First-principles data

(110)-oriented Ba₅Ca surface [Amm2, orthorhombic], film thickness 9.1 Å | r2SCAN meta-GGA | density of states within about 0.2 eV of the Fermi level 1.557 states/eV per atom
TiPtSi2 [Pmn21], (010) surface, 5.6 Å film | BEEF-vdW | density of states within about 0.2 eV of the Fermi level 0.719 states/eV per atom
FeCo5Zn2 [I4/mmm], (100) surface, 3.9 Å film | HSE06 hybrid DFT (remark: doubtful: the cells may be in different spin or electronic states, so their differences needn't come from the stated change) | density of states within about 0.2 eV of the Fermi level 0.297 states/eV per atom | spin polarisation near the Fermi level 15.95 % | largest spin moment on one atom 3.323 μB
HfNb2VC4 [I4/mmm], (100) surface, 6.6 Å film | optPBE-vdW | density of states within about 0.2 eV of the Fermi level 0.430 states/eV per atom